Computed values

## TlIn<sub>3</sub>N<sub>4</sub> in P3m1, no. 156
PBEsol results
calculated E<sub>g</sub>: 0.00 eV

## Ca<sub>2</sub>AlTaO<sub>6</sub> in I4/m, no. 87
PBE results
calculated E<sub>g</sub>: 4.02 eV